DFT results

According to r2SCAN, a (100)-oriented surface of L10-ordered MnGa (terminated by Ga over Mn) has a work function of 4.25 eV.
At the r2SCAN with HSE06 band edges level, an oxygen vacancy in La2Pd2O5 (P42/m) (2e (0, 0, 0.25), under optimal growth conditions for forming this defect) (remark: further charges may be stable) shows a defect formation energy at the valence band maximum (q = +2) of -0.52 eV.
At the DD-RSH-CAM level, a magnesium vacancy in CaMg(AsO4)F (C2/c) shows a (3+/2+) triple donor level above the valence band of 1.94 eV, a (3+/2+) triple donor level below the conduction band of 6.90 eV, a (2+/2−) transition level above the valence band of 3.42 eV and a (2+/2−) transition level below the conduction band of 5.41 eV.
According to r2SCAN with HSE06 band edges, Sn on Ga's site in AgGaSiS4 (I-4) has a zero-phonon line (ZPL) for hole capture at q = 0 of 2.07 eV, a Franck-Condon shift dFC for capture of a hole by a center of charge 0 of 0.59 eV, a ⟨ħω⟩ (h⁺ capture, initial q = 0) of 36 meV, a HR factor S, lower limit (h⁺ capture, charge state 0) of 16.7, a classical barrier for nonradiative hole capture in charge state 0 of 0.92 eV and an emission peak energy for radiative hole capture in charge state 0 of 1.48 eV.